First-principles data

According to r²SCAN, the MgCr₂Te₄ (311) surface [Fd-3m] (remark: may be polar) has a surface energy σ of 0.57 J/m^2. According to r²SCAN, SrLaMnNbO₆ [Pc] has a rigidity modulus of 64 GPa and a Young's modulus E of 167 GPa. At the r²SCAN level, LiY₄Ni₃ [I4/mmm] shows a spin polarization of the current (negative for minority spin) of 0.00 %, a smallest principal value of the plasma frequency tensor of 3.51 eV, an ω_p (maximum over directions) of 4.23 eV, a ρλ figure of merit of 13.5 10⁻¹⁶ Ω m², a product of bulk resistivity and mean free path along the most favourable axis of 12.4 10⁻¹⁶ Ω m² and a resistivity × electron MFP, worst axis of 16.6 10⁻¹⁶ Ω m². At the r²SCAN level, Sc₃AlO [Pm-3m] shows a formation enthalpy of -1.56 eV per atom.